compound & space group & case & method & remark & smallest-magnitude principal component of the molybdenum-95 hyperfine interaction [MHz] & intermediate-magnitude principal value of the ⁹⁵Mo hyperfine tensor [MHz] & largest-magnitude principal value of the ⁹⁵Mo hyperfine tensor [MHz] & core spin-polarisation contribution to A_iso(⁹⁵Mo) [MHz] \\
\hline
bixbyite indium oxide & Ia-3, cubic & Si–Mo complex (Si(In)–Mo(In)), charge +2, spin 1, on the In site with 6 O at a mean 2.19 Å and the In site with 6 O at a mean 2.19 Å, about C1 symmetry, nucleus: Mo with 6 O at 1.92 to 2.27 Å, part of the defect and with the most spin & HSE06 & transition-metal guests' couplings missed their lab check; the orbital term is left out, and may be large & 58.8 & 88.0 & 98.7 & 17.8 \\